Relaxed structures from a DFT study of an ordered monolayer of the alcohol C8H18O (R-OH → RO* + H*, R = octyl, H* on a surface anion) on bare hexagonal La2O3(0001)

They can include metastable forms, forms that only their symmetry keeps from distorting, and reference structures, such as a clean host or a free molecule. Many lattices were held, and may come from another functional. Learned potentials proposed many of the starting structures, and made any amorphous part.

A slab (16 C, 36 H, 12 La and 20 O atoms), relaxed in rev-vdW-DF2 with the first 15 atoms held:
84
Lattice="-5.893 -3.4023 0 0 -6.8046 0 0 0 42" pbc="T T F"
O -1.966 -5.671 1
O -3.93 -2.269 1
O -0.001 -2.269 1
La -3.93 -4.537 1.603
La -0.001 -4.537 1.603
La -1.965 -1.135 1.603
O -3.931 -6.804 3.106
O -0.002 -6.804 3.106
O -1.966 -3.402 3.106
La -1.969 -5.674 4.585
La -3.933 -2.271 4.585
La -0.005 -2.271 4.585
O -3.933 -4.539 5.241
O -0.004 -4.539 5.241
O -1.968 -1.137 5.241
O -2.029 -5.679 7.034
O -5.881 -5.614 7.031
O -3.895 -2.319 7.087
La -5.892 -7.961 7.685
La -1.959 -7.93 7.72
La -3.938 -4.565 7.73
O -1.538 -3.285 9.056
O -0.333 -6.568 9.349
O -4.22 -7.018 9.353
H -2.278 -3.562 9.675
O -3.667 -4.3 10.229
La -5.812 -5.5 10.816
La -4.293 -8.914 10.87
La -2.12 -6 10.989
O -2.14 -1.475 11.108
O -0.616 -4.253 11.824
O -5.782 -3.521 12.293
O -4.057 -6.433 12.501
H -0.357 -4.239 12.766
H -3.436 -4.172 13.369
H -3.451 -2.402 13.415
C -5.417 -3.372 13.639
C -4.125 -6.615 13.906
C -3.905 -3.307 13.869
H -5.878 -9.259 14.078
H -2.178 -7.506 14.124
H -4.663 -7.557 14.168
H -2.193 -5.748 14.214
H -5.822 -4.208 14.249
H -4.719 -5.807 14.383
C -2.733 -6.652 14.551
H -1.59 -4.113 15.214
H -1.642 -2.356 15.246
C -3.59 -3.295 15.358
C -2.102 -3.257 15.69
H -4.049 -4.185 15.826
H -4.097 -2.432 15.828
C -2.705 -6.7 16.09
H -0.758 -5.779 16.296
H -0.716 -0.725 16.277
H -3.23 -7.602 16.447
H -3.282 -5.851 16.496
C -1.285 -6.672 16.675
H -5.754 -7.53 17.125
H -5.783 -5.776 17.152
C -1.853 -3.284 17.194
H -2.336 -4.18 17.622
C -0.379 -3.266 17.584
H -2.371 -2.427 17.662
C -1.191 -6.689 18.207
H -5.119 -9.186 18.322
H -5.092 -4.133 18.303
H -1.708 -7.579 18.605
H -1.737 -5.826 18.627
C -5.639 -3.27 18.722
H -4.058 -7.541 19.074
H -4.082 -5.777 19.099
C -0.167 -3.284 19.096
C -4.587 -6.672 19.491
H -0.662 -4.174 19.519
H -0.687 -2.422 19.545
C -5.513 -3.285 20.25
H -3.501 -4.139 20.376
H -3.533 -2.366 20.414
H -4.449 -6.684 20.585
H -0.161 -5.821 20.672
C -4.065 -3.27 20.748
H -0.135 -0.774 20.652
H -4.021 -3.293 21.848

A slab (16 C, 36 H, 12 La and 20 O atoms), relaxed in rev-vdW-DF2 with the first 15 atoms held:
84
Lattice="-5.893 -3.4023 0 0 -6.8046 0 0 0 42" pbc="T T F"
O -1.966 -5.671 1
O -3.93 -2.269 1
O -0.001 -2.269 1
La -3.93 -4.537 1.603
La -0.001 -4.537 1.603
La -1.965 -1.135 1.603
O -3.931 -6.804 3.106
O -0.002 -6.804 3.106
O -1.966 -3.402 3.106
La -1.969 -5.674 4.585
La -3.933 -2.271 4.585
La -0.005 -2.271 4.585
O -3.933 -4.539 5.241
O -0.004 -4.539 5.241
O -1.968 -1.137 5.241
O -5.882 -5.631 7.024
O -2.017 -5.664 7.057
O -3.905 -2.32 7.066
La -5.876 -7.953 7.707
La -1.973 -7.933 7.707
La -3.956 -4.563 7.719
O -1.504 -3.229 9.103
O -4.103 -7.053 9.316
O -0.356 -6.595 9.401
H -2.279 -3.514 9.671
O -3.692 -4.258 10.171
La -2.205 -5.973 10.847
La -5.832 -5.448 10.904
La -4.278 -8.897 10.985
O -2.072 -1.421 11.289
O -0.634 -4.384 11.767
O -4.133 -6.575 12.291
H -0.505 -4.416 12.736
O -5.184 -3.664 12.689
H -3.29 -2.826 13.126
H -3.382 -4.575 13.19
C -3.979 -3.671 13.424
C -4.248 -6.875 13.666
H -4.774 -7.85 13.822
H -2.329 -7.825 13.961
H -2.288 -6.075 14.046
H -4.882 -6.115 14.174
C -2.887 -6.955 14.351
C -4.082 -3.569 14.955
H -4.637 -9.46 15.235
H -2.119 -4.445 15.214
H -2.116 -2.693 15.202
H -4.676 -4.416 15.341
C -2.677 -3.565 15.582
C -2.969 -6.986 15.873
H -1.01 -6.13 16.119
H -1.024 -1.074 16.132
H -3.545 -7.866 16.207
H -3.536 -6.109 16.232
C -1.58 -6.997 16.501
C -2.617 -3.565 17.114
H -0.626 -2.721 17.241
H -0.657 -4.473 17.252
H -3.171 -4.438 17.508
H -3.149 -2.681 17.511
C -1.179 -3.585 17.65
C -1.566 -6.983 18.026
H -5.485 -9.528 18.189
H -5.503 -4.476 18.201
H -2.13 -7.85 18.413
H -2.107 -6.093 18.393
C -0.147 -0.189 18.59
C -1.062 -3.578 19.177
H -4.99 -7.877 19.26
H -4.97 -6.126 19.254
H -1.602 -4.447 19.595
H -1.581 -2.693 19.585
C -5.506 -6.994 19.674
C -0.082 -0.179 20.116
H -3.997 -4.481 20.332
H -3.984 -2.708 20.321
H -0.624 -6.101 20.495
H -0.636 -1.049 20.507
C -4.549 -3.588 20.666
C -5.369 -6.991 21.197
H -4.311 -7.003 21.505
H -5.855 -7.869 21.648
H -5.833 -6.097 21.641
H -4.536 -3.581 21.767

A slab (16 C, 36 H, 12 La and 20 O atoms), relaxed in rev-vdW-DF2 with the first 15 atoms held:
84
Lattice="-5.893 -3.4023 0 0 -6.8046 0 0 0 42" pbc="T T F"
O -1.966 -5.671 1
O -3.93 -2.269 1
O -0.001 -2.269 1
La -3.93 -4.537 1.603
La -0.001 -4.537 1.603
La -1.965 -1.135 1.603
O -3.931 -6.804 3.106
O -0.002 -6.804 3.106
O -1.966 -3.402 3.106
La -1.969 -5.674 4.585
La -3.933 -2.271 4.585
La -0.005 -2.271 4.585
O -3.933 -4.539 5.241
O -0.004 -4.539 5.241
O -1.968 -1.137 5.241
O -5.855 -5.664 7.035
O -2.008 -5.637 7.055
O -3.939 -2.323 7.051
La -5.892 -7.955 7.696
La -1.972 -7.916 7.711
La -3.954 -4.547 7.721
O -1.589 -3.131 9.08
O -0.327 -6.779 9.343
O -4.011 -7.208 9.359
H -2.237 -3.616 9.674
O -3.582 -4.455 10.209
La -5.666 -5.736 10.846
La -4.321 -9.073 10.88
La -1.987 -6.019 11.03
O -0.357 -4.496 11.398
O -2.069 -1.76 11.631
O -5.757 -3.734 12.324
O -3.912 -6.454 12.538
H -1.896 -1.585 12.577
H -3.491 -4.199 13.52
H -3.558 -2.428 13.534
C -5.492 -3.421 13.672
C -4.145 -6.638 13.926
H -0.079 -5.855 13.948
C -4 -3.336 13.985
H -4.727 -7.566 14.11
H -2.246 -7.558 14.341
H -4.774 -5.82 14.337
H -0.047 -0.783 14.344
H -2.229 -5.801 14.359
C -2.816 -6.678 14.69
H -1.755 -4.141 15.393
H -1.776 -2.389 15.408
C -3.743 -3.294 15.484
H -4.252 -9.217 15.918
C -2.263 -3.275 15.853
H -4.231 -4.167 15.954
C -2.849 -6.694 16.227
H -0.887 -5.811 16.429
H -0.88 -0.756 16.436
H -3.401 -7.577 16.59
H -3.412 -5.822 16.6
C -1.432 -6.687 16.823
H -0.05 -4.155 17.294
H -0.054 -2.401 17.302
C -2.029 -3.283 17.359
C -0.554 -3.281 17.747
H -2.527 -4.166 17.799
H -2.534 -2.412 17.812
C -1.338 -6.686 18.354
H -5.251 -4.153 18.45
H -5.256 -9.206 18.456
H -1.866 -7.565 18.762
H -1.872 -5.811 18.764
C -5.785 -10.085 18.865
H -4.228 -7.561 19.22
H -4.236 -5.797 19.228
C -0.329 -3.287 19.257
C -4.745 -6.683 19.635
H -0.828 -4.167 19.695
H -0.836 -2.414 19.701
C -5.652 -3.286 20.392
H -3.649 -4.159 20.518
H -3.662 -2.386 20.536
H -4.594 -6.687 20.727
H -0.29 -5.814 20.81
H -0.28 -0.767 20.803
C -4.202 -3.28 20.883
H -4.153 -3.292 21.983

A slab (16 C, 36 H, 16 La and 26 O atoms), relaxed in rev-vdW-DF2 with the first 20 atoms held:
94
Lattice="-7.8573 0 0 0 -6.8046 0 0 0 42" pbc="T T F"
O -5.894 -5.671 1
O -1.966 -5.671 1
O -3.93 -2.268 1
O -0.001 -2.268 1
La -3.93 -4.537 1.603
La -0.001 -4.537 1.603
La -5.894 -1.135 1.603
La -1.965 -1.135 1.603
O -5.895 -3.402 3.106
O -1.966 -3.402 3.106
O -3.931 0 3.106
O -0.002 0 3.106
La -5.898 -5.674 4.585
La -1.969 -5.674 4.585
La -3.933 -2.271 4.585
La -0.005 -2.271 4.585
O -3.933 -4.539 5.241
O -0.004 -4.539 5.241
O -5.897 -1.137 5.241
O -1.969 -1.137 5.241
O -1.893 -5.638 7.009
O -4.008 -2.236 7.01
O -5.94 -5.721 7.126
O -7.819 -2.32 7.126
La -3.896 -4.535 7.695
La -2.003 -1.133 7.695
La -0.001 -4.547 7.752
La -5.902 -1.143 7.751
O -3.501 -6.701 9.278
O -5.443 -3.642 9.337
O -2.396 -3.299 9.274
O -0.454 -0.235 9.333
O -0.043 -4.274 10.336
O -5.855 -0.871 10.331
La -1.882 -5.679 10.642
La -4.015 -2.276 10.639
La -5.974 -5.417 10.889
La -7.779 -2.014 10.89
O -3.759 -4.705 11.907
O -2.139 -1.306 11.906
O -7.795 -6.403 12.348
O -5.96 -2.993 12.349
H -3.903 -4.489 12.848
H -1.995 -1.092 12.848
H -1.616 -4.279 13.245
H -4.28 -0.866 13.223
H -7.722 -3.995 13.357
H -6.029 -0.579 13.355
C -0.397 -6.057 13.633
C -5.496 -2.641 13.631
C -0.701 -4.56 13.807
C -5.188 -1.144 13.797
H -1.324 -6.626 13.915
H -4.57 -3.21 13.913
H -7.511 -6.345 14.411
H -6.238 -2.924 14.413
H -5.524 -5.476 14.884
H -0.361 -2.091 14.891
H -3.783 -5.762 15.037
H -2.097 -2.383 15.086
C -0.863 -4.161 15.274
C -5.006 -0.739 15.26
C -4.768 -6.045 15.461
C -1.101 -2.664 15.485
H -1.685 -4.737 15.742
H -4.175 -1.311 15.717
H -7.802 -4.455 15.82
H -5.916 -1.032 15.821
H -5.564 -3.614 16.594
H -0.292 -0.232 16.594
H -3.806 -3.73 16.711
H -2.045 -0.359 16.767
C -4.842 -5.623 16.93
C -0.99 -2.245 16.953
C -4.748 -4.114 17.151
C -1.087 -0.737 17.177
H -5.798 -5.989 17.357
H -0.021 -2.605 17.352
H -4.045 -6.133 17.504
H -1.768 -2.762 17.547
H -0.155 -5.138 18.323
H -5.644 -1.709 18.335
H -3.872 -1.76 18.413
H -1.924 -5.185 18.46
C -4.826 -3.712 18.625
C -0.965 -0.332 18.647
C -4.792 -2.198 18.835
C -0.991 -5.623 18.853
H -5.754 -4.126 19.063
H -0.025 -0.746 19.058
H -3.993 -4.185 19.177
H -1.781 -0.803 19.226
H -0.917 -5.353 19.918
H -4.83 -1.933 19.903

A slab (16 C, 36 H, 16 La and 26 O atoms), relaxed in rev-vdW-DF2 with the first 20 atoms held:
94
Lattice="3.9286 6.8046 0 -3.9286 6.8046 0 0 0 42" pbc="T T F"
O -0.001 4.536 1
O -1.966 7.938 1
O 1.963 7.938 1
O -0.001 11.341 1
La -0.001 2.267 1.603
La -1.965 5.67 1.603
La 1.963 5.67 1.603
La -0.001 9.072 1.603
O 1.962 3.402 3.106
O -0.002 6.805 3.106
O 3.926 6.805 3.106
O 1.962 10.207 3.106
La -0.005 4.533 4.585
La -1.969 7.936 4.585
La 1.96 7.936 4.585
La -0.005 11.338 4.585
O -0.004 2.265 5.241
O -1.969 5.668 5.241
O 1.96 5.668 5.241
O -0.004 9.07 5.241
O -0.016 4.538 6.948
O 1.948 7.94 6.947
O -1.944 7.922 7.306
O 0.02 11.324 7.306
La -0.068 2.301 7.738
La -1.874 5.616 7.744
La 1.897 5.704 7.74
La 0.09 9.018 7.744
O -1.663 3.223 9.238
O 0.299 6.626 9.236
O 1.433 3.68 9.455
O 3.394 7.08 9.457
O -2.166 5.809 10.196
O -0.201 9.212 10.198
La -2.099 8.035 10.572
La -0.136 11.438 10.574
La -0.231 4.652 10.805
La 1.734 8.054 10.807
O 0.048 2.16 11.927
O 2.011 5.562 11.929
O -0.424 7.057 12.166
O 1.543 10.461 12.166
H -0.092 2.333 12.876
H 1.869 5.734 12.878
H -3.072 6.018 13.162
H -1.11 9.419 13.161
C -2.114 4.121 13.462
H -1.086 4.578 13.544
C -0.151 7.522 13.461
H 0.877 7.98 13.542
H -2.176 8.123 13.744
H -0.21 11.527 13.743
C -1.176 8.577 13.881
C 0.79 11.98 13.882
H -0.154 6.688 14.207
H 1.811 10.091 14.208
H -0.232 0.722 14.831
H 1.733 4.125 14.831
C -3.051 5.73 15.301
C -1.087 9.132 15.3
H 0.731 2.786 15.391
H 2.695 6.188 15.39
H -2.081 6.234 15.461
H -0.115 9.636 15.459
C 1.694 3.303 15.575
C 3.657 6.706 15.575
H -1.126 8.301 16.031
H 0.837 11.704 16.031
H 0.57 5.683 16.458
H 2.534 9.087 16.457
C 1.674 3.897 16.981
H -0.445 4.338 16.979
C 3.637 7.301 16.981
H 1.518 7.742 16.977
C 0.506 4.86 17.198
H -3.266 7.825 17.177
C 2.469 8.264 17.198
H -1.3 11.227 17.177
H 1.622 3.08 17.727
H 3.585 6.483 17.727
H -0.65 7.257 18.068
H 1.311 10.66 18.068
C 0.449 5.452 18.607
H -1.682 5.93 18.641
C 2.411 8.855 18.606
H 0.28 9.332 18.639
H -0.562 2.56 18.824
H 1.405 5.961 18.825
C -0.712 6.429 18.794
C 1.25 9.831 18.794
H 0.368 4.633 19.345
H 2.331 8.036 19.344
H -0.717 6.87 19.804
H 1.244 10.271 19.803

A slab (16 C, 36 H, 16 La and 26 O atoms), relaxed in rev-vdW-DF2 with the first 20 atoms held:
94
Lattice="-7.8573 0 0 0 -6.8046 0 0 0 42" pbc="T T F"
O -5.894 -5.671 1
O -1.966 -5.671 1
O -3.93 -2.268 1
O -0.001 -2.268 1
La -3.93 -4.537 1.603
La -0.001 -4.537 1.603
La -5.894 -1.135 1.603
La -1.965 -1.135 1.603
O -5.895 -3.402 3.106
O -1.966 -3.402 3.106
O -3.931 0 3.106
O -0.002 0 3.106
La -5.898 -5.674 4.585
La -1.969 -5.674 4.585
La -3.933 -2.271 4.585
La -0.005 -2.271 4.585
O -3.933 -4.539 5.241
O -0.004 -4.539 5.241
O -5.897 -1.137 5.241
O -1.969 -1.137 5.241
O -1.896 -5.634 7.006
O -4.005 -2.232 7.007
O -5.931 -5.723 7.134
O -7.828 -2.321 7.134
La 0 -4.555 7.748
La -3.889 -4.526 7.702
La -5.903 -1.152 7.747
La -2.011 -1.124 7.703
O -3.504 -6.644 9.306
O -5.436 -3.642 9.332
O -2.394 -3.243 9.304
O -0.463 -0.237 9.33
O -0.05 -4.321 10.303
O -5.849 -0.919 10.298
La -1.874 -5.695 10.681
La -4.025 -2.292 10.68
La -5.956 -5.443 10.845
La -7.8 -2.039 10.845
O -3.757 -4.692 11.943
O -2.139 -1.288 11.939
O -7.691 -6.528 12.296
O -6.057 -3.12 12.291
H -3.93 -4.444 12.871
H -1.97 -1.043 12.868
H -5.409 -0.822 13.35
H -0.462 -4.229 13.352
C -0.037 -6.308 13.669
H -1.92 -5.193 13.7
C -5.865 -2.895 13.665
H -3.966 -1.808 13.698
C -0.859 -5.048 13.985
C -5.025 -1.647 13.982
H -6.921 -6.204 14.203
H -5.391 -3.781 14.164
H -6.841 -2.77 14.187
H -0.532 -0.384 14.158
H -4.987 -5.929 15.073
H -0.891 -2.526 15.069
C -0.762 -4.65 15.458
C -5.117 -1.249 15.456
H -3.466 -6.641 15.633
H -2.407 -3.231 15.65
C -4.563 -6.666 15.785
H -7.551 -4.68 15.754
C -1.307 -3.259 15.788
H -6.184 -1.274 15.755
H -1.271 -5.404 16.087
H -4.61 -2.006 16.084
H -5.152 -4.127 16.816
H -0.691 -0.72 16.789
C -4.911 -6.235 17.212
C -0.941 -2.821 17.209
H -3.523 -4.575 17.342
H -2.316 -1.15 17.341
H -5.994 -6.408 17.378
H -7.716 -3.001 17.365
C -4.597 -4.774 17.523
C -1.241 -1.355 17.511
H -1.461 -3.465 17.943
H -4.388 -0.084 17.936
H -0.481 -5.641 18.541
H -5.316 -2.259 18.594
C -0.863 -0.946 18.935
H -2.149 -5.991 19.048
C -4.955 -4.378 18.957
H -6.019 -4.617 19.142
H -3.647 -2.634 19.079
H -7.656 -1.195 19.11
C -1.093 -6.266 19.212
C -4.704 -2.9 19.25
H -4.377 -5.004 19.662
H -1.44 -1.556 19.655
H -0.833 -5.998 20.248
H -4.95 -2.642 20.292

A slab (16 C, 36 H, 20 La and 32 O atoms), relaxed in rev-vdW-DF2 with the first 25 atoms held:
104
Lattice="-9.8216 3.4023 0 0 -6.8046 0 0 0 42" pbc="T T F"
O -1.966 -5.671 1
O -7.859 -2.269 1
O -3.93 -2.269 1
O -0.001 -2.269 1
O -5.894 1.134 1
La -3.93 -4.537 1.603
La -0.001 -4.537 1.603
La -5.894 -1.135 1.603
La -1.965 -1.135 1.603
La -7.858 2.267 1.603
O -5.895 -3.402 3.106
O -1.966 -3.402 3.106
O -7.859 0 3.106
O -3.931 0 3.106
O -0.002 0 3.106
La -1.969 -5.674 4.585
La -7.862 -2.271 4.585
La -3.933 -2.271 4.585
La -0.005 -2.271 4.585
La -5.898 1.131 4.585
O -3.933 -4.539 5.241
O -0.004 -4.539 5.241
O -5.897 -1.137 5.241
O -1.968 -1.137 5.241
O -7.861 2.265 5.241
O -5.88 1.043 6.938
O -1.887 -5.689 7.057
O -3.964 -2.208 7.096
O -0.055 -2.194 7.132
O -7.904 -2.282 7.224
La -3.958 -4.544 7.73
La -0.019 -4.446 7.726
La -2.042 -1.1 7.747
La -7.732 2.17 7.671
La -5.914 -1.12 7.777
O -7.781 0.219 9.143
O -5.977 -3.908 9.174
O -2.329 -3.577 9.308
O -3.784 0.383 9.273
O -9.736 -1.661 10.082
O -1.375 -0.989 10.193
O -5.62 -1.316 10.314
La -7.601 -2.405 10.666
La -2.096 -5.567 10.753
La -3.532 -2.109 10.812
La -9.593 0.776 10.826
La -5.959 1.013 10.764
O -7.942 2.267 11.326
O -4.454 -4.122 11.865
O -7.788 -0.483 12.179
O -1.603 -3.502 12.277
O -3.525 -0.144 12.339
H -4.139 -4.436 12.735
H -1.088 -1.07 13.092
H -3.54 -0.156 13.312
H -7.739 -2.187 13.409
C -7.773 -1.061 13.464
C -1.746 -3.048 13.609
H -6.648 1.489 13.702
H -2.811 -2.776 13.826
H -5.654 -0.868 13.769
H -9.624 1.306 13.78
C -0.872 -1.82 13.881
H -8.718 -0.836 14.005
H -1.491 -3.853 14.337
C -6.585 -0.606 14.31
H -0.432 -6.021 14.611
C -6.602 0.888 14.632
H -5.337 -3.394 14.895
H -4.464 1.08 14.969
C -1.093 -1.17 15.245
H -7.539 1.125 15.175
H -8.982 -3.608 15.328
H -6.579 -1.183 15.252
H -2.162 -0.895 15.355
C -0.226 0.075 15.438
C -5.414 1.329 15.488
C -5.426 -3.986 15.827
H -0.882 -1.902 16.048
H -9.472 -0.71 16.101
H -6.413 -3.726 16.26
H -4.22 -1.488 16.277
H -3.335 -3.816 16.383
H -5.405 0.742 16.427
C -0.427 -6.015 16.776
C -4.329 -3.577 16.812
H -1.48 -5.682 16.863
H -8.265 -1.757 16.854
C -9.315 -1.413 16.943
C -4.376 -2.095 17.187
H -5.393 -1.847 17.546
H -8.686 1.251 17.547
H -0.262 0.076 17.606
H -4.421 -4.189 17.731
H -2.326 -1.933 17.919
H -0.706 -3.706 18.348
C -3.352 -1.704 18.251
C -9.482 -0.654 18.259
H -7.475 0.202 18.316
C -8.526 0.535 18.371
H -3.393 -0.627 18.479
H -9.319 -1.346 19.106
H -3.527 -2.255 19.19
H -8.658 1.079 19.319

A slab (16 C, 36 H, 20 La and 32 O atoms), relaxed in rev-vdW-DF2 with the first 25 atoms held:
104
Lattice="-9.8216 3.4023 0 0 -6.8046 0 0 0 42" pbc="T T F"
O -1.966 -5.671 1
O -7.859 -2.269 1
O -3.93 -2.269 1
O -0.001 -2.269 1
O -5.894 1.134 1
La -3.93 -4.537 1.603
La -0.001 -4.537 1.603
La -5.894 -1.135 1.603
La -1.965 -1.135 1.603
La -7.858 2.267 1.603
O -5.895 -3.402 3.106
O -1.966 -3.402 3.106
O -7.859 0 3.106
O -3.931 0 3.106
O -0.002 0 3.106
La -1.969 -5.674 4.585
La -7.862 -2.271 4.585
La -3.933 -2.271 4.585
La -0.005 -2.271 4.585
La -5.898 1.131 4.585
O -3.933 -4.539 5.241
O -0.004 -4.539 5.241
O -5.897 -1.137 5.241
O -1.968 -1.137 5.241
O -7.861 2.265 5.241
O -5.882 1.044 6.939
O -1.883 -5.689 7.058
O -3.968 -2.214 7.107
O -0.054 -2.201 7.11
O -7.91 -2.273 7.224
La -3.957 -4.553 7.73
La -0.021 -4.437 7.749
La -2.033 -1.101 7.736
La -7.736 2.176 7.667
La -5.921 -1.122 7.779
O -6.003 -3.946 9.201
O -7.819 0.268 9.167
O -2.298 -3.599 9.289
O -3.765 0.373 9.267
O -9.708 -1.651 10.139
O -1.331 -0.978 10.17
O -5.633 -1.339 10.257
La -2.089 -5.566 10.744
La -7.586 -2.441 10.737
La -3.516 -2.102 10.779
La -5.943 0.985 10.777
La -9.56 0.79 10.868
O -7.901 2.253 11.489
O -4.405 -4.132 11.798
O -1.647 -3.347 12.237
O -7.699 -0.544 12.237
O -3.665 -0.149 12.278
H -4.104 -4.365 12.696
H -3.724 -0.237 13.246
H -0.406 -5.358 13.317
H -5.983 -2.691 13.367
C -1.462 -3.521 13.631
C -7.345 -0.186 13.554
H -6.333 0.3 13.583
H -2.137 -5.573 13.687
H -8.047 0.583 13.948
C -1.233 -4.995 13.966
H -0.589 -2.928 13.998
H -2.34 -3.138 14.201
H -8.251 -1.966 14.308
C -6.131 -2.329 14.404
H -4.825 -4.885 14.538
C -7.331 -1.387 14.501
H -5.205 -1.781 14.672
H -9.689 3.078 14.863
H -7.164 -4.135 14.969
C -6.315 -3.528 15.338
C -0.884 -5.306 15.418
H -1.529 -0.572 15.404
C -5.095 -4.431 15.513
H -7.407 -1.025 15.545
C -0.609 0.006 15.619
H -9.818 -1.32 15.72
H -3.901 -0.112 15.685
H -4.222 -3.825 15.828
H -1.704 -4.976 16.082
H -6.25 0.697 16.229
H -6.621 -3.157 16.337
H -8.907 1.251 16.35
C -5.344 1.257 16.529
C -4.177 0.282 16.683
H -0.696 -2.432 17.022
C -0.086 -0.353 17.008
H -3.29 0.831 17.046
H -8.993 -3.166 17.212
C -9.593 1.562 17.164
H -5.339 -1.469 17.274
H -5.578 1.706 17.514
C -4.476 -0.882 17.627
H -3.615 -1.566 17.71
H -0.823 -0.048 17.777
H -7.946 -0.609 17.864
C -8.962 1.21 18.511
H -9.557 -0.889 18.56
H -4.715 -0.518 18.64
H -8.036 1.802 18.639
C -8.644 -0.278 18.651
H -9.641 1.525 19.325
H -8.182 -0.508 19.624

A slab (16 C, 36 H, 20 La and 32 O atoms), relaxed in rev-vdW-DF2 with the first 25 atoms held:
104
Lattice="-9.8216 3.4023 0 0 -6.8046 0 0 0 42" pbc="T T F"
O -1.966 -5.671 1
O -7.859 -2.269 1
O -3.93 -2.269 1
O -0.001 -2.269 1
O -5.894 1.134 1
La -3.93 -4.537 1.603
La -0.001 -4.537 1.603
La -5.894 -1.135 1.603
La -1.965 -1.135 1.603
La -7.858 2.267 1.603
O -5.895 -3.402 3.106
O -1.966 -3.402 3.106
O -7.859 0 3.106
O -3.931 0 3.106
O -0.002 0 3.106
La -1.969 -5.674 4.585
La -7.862 -2.271 4.585
La -3.933 -2.271 4.585
La -0.005 -2.271 4.585
La -5.898 1.131 4.585
O -3.933 -4.539 5.241
O -0.004 -4.539 5.241
O -5.897 -1.137 5.241
O -1.968 -1.137 5.241
O -7.861 2.265 5.241
O -1.934 -5.699 6.97
O -0.026 -2.219 7.037
O -5.945 1.071 6.991
O -7.837 -2.257 7.12
O -3.917 -2.254 7.152
La -3.948 -4.603 7.714
La -0.038 -4.508 7.726
La -5.884 -1.119 7.709
La -1.945 -1.084 7.681
La -7.837 2.251 7.734
O -3.676 0.143 9.157
O -5.834 -3.977 9.294
O -2.13 -3.736 9.313
O -9.746 -3.065 9.344
O -8.262 0.211 9.325
O -5.917 -1.222 10.143
La -3.835 -2.185 10.579
La -2.102 -5.779 10.713
La -7.901 -2.249 10.749
La -5.956 1.052 10.908
O -1.769 -1.252 11.038
La -9.595 1.091 11.006
O -7.824 2.456 11.582
O -4.016 -4.27 11.844
O -0.33 -4.641 11.902
O -4.174 -0.329 12.22
O -7.62 -0.328 12.33
H -3.915 -4.38 12.808
H -9.732 -1.221 12.782
H -2.532 0.498 13.258
C -3.482 -0.093 13.415
H -2.431 -1.971 13.488
C -7.287 0.057 13.65
H -7.229 1.171 13.711
H -8.546 -2.469 13.939
H -4.877 -2.518 13.886
H -6.286 -0.341 13.925
H -4.093 0.537 14.106
C -3.059 -1.36 14.167
H -9.309 -0.048 14.428
C -4.217 -2.192 14.714
C -8.297 -0.425 14.694
H -3.083 -4.038 14.877
C -8.328 -1.942 14.89
H -2.403 -1.057 15.008
H -7.314 -2.282 15.18
H -5.489 -4.658 15.267
H -9.654 2.39 15.276
H -4.846 -1.557 15.367
C -3.737 -3.405 15.513
H -0.529 -5.453 15.67
H -8.056 0.055 15.66
C -9.332 -2.384 15.956
C -4.866 -4.258 16.092
C -9.34 2.912 16.201
H -3.087 -3.056 16.338
H -3.641 0.784 16.38
H -8.305 2.572 16.403
H -6.046 0.091 16.611
H -5.538 -3.614 16.693
H -0.736 -2.946 16.718
H -9.1 -1.864 16.906
C -4.363 1.393 16.961
H -1.46 -0.578 17.163
C -0.421 -0.909 17.362
C -5.481 0.485 17.475
C -0.409 -2.414 17.63
H -4.27 -1.307 17.744
H -3.793 -5.004 17.818
H -9.189 0.663 17.812
H -6.201 1.088 18.061
C -4.968 -0.678 18.322
H -0.105 -0.371 18.278
H -2.336 -2.528 18.651
H -5.79 -1.324 18.67
C -1.287 -2.828 18.81
H -1.27 -3.919 18.963
H -4.425 -0.316 19.211
H -0.947 -2.351 19.744
